{"formula": "AlIn2GaO6", "sg": "R3, no. 146", "xc": "DFT (PBE)", "remark": "doubtful: it includes the strain energy of another functional's geometry", "energy of mixing from In3GaO6 and Al3GaO6 in the R3 structure [meV/atom]": 25.74}